crystal, symmetry, system, lab value, functional, result
monoclinic IrCu2Zn(10-1), #12, -, -, r2SCAN, surface formation energy 1.6 J/m^2
γ''-NbNi3, #139, -, -, r2SCAN, bulk modulus B 230 GPa
MgTi4C2N3, Immm, -, -, r2SCAN, density 4.75 g cm⁻³; E_compound − E_competing phases 9 meV/atom; electronic DOS g(EF) 0.16 per eV per atom
monoclinic Cs2Ba2SrO4, #12, -, -, r²SCAN+rVV10, formation energy from the elements -2.2 eV atom⁻¹
tetragonal Zr6Pd2Ag, #139, -, -, r2SCAN, formation energy from the elements -0.4 eV atom⁻¹
BeGaAlGeN4, Pc, (010) surface, -, r2SCAN, surface formation energy 2.0 J/m^2
monoclinic Ba7Hf4O13(O2)2, #15, "gap: HSE06, wavelength: 589, thickness: 500", -, "r²SCAN with spin-orbit coupling, by independent particles and with the shift to HSE06's gap", difference in optical absorption threshold between polarizations including spin-orbit interaction 0.01 eV; absorption coefficient α at λ = 589 nm (SOC included) 0 per μm; maximum theoretical photovoltaic efficiency of a 500 nm thick absorber layer including spin-orbit coupling 0.0 %; high-frequency dielectric constant in the independent-particle approximation with spin-orbit coupling 3.86; Abbe number νd with spin-orbit interaction included 42.9
monoclinic PtBr2F2, #14, -, -, r²SCAN+rVV10, total magnetic moment per atom 0.0 μ_B/atom
Co3WN4, Pmn21, -, -, r2SCAN, total magnetic moment per atom 0.0 μ_B/atom
GaVO4, C2/m, -, -, r2SCAN, density 4.50 g cm⁻³; cohesive energy Ec 5.43 eV atom⁻¹
trigonal Ca3N2, #164, -, Ca3N2 (γ): density = 2.63 g/cm³ (X-ray), r2SCAN, density 2.88 g cm⁻³; E_compound − E_competing phases 87 meV/atom; cohesive energy Ec 4.04 eV atom⁻¹
FeCoAl2, Fm-3m, no spin, -, r2SCAN, formation energy from the elements -0.3 eV atom⁻¹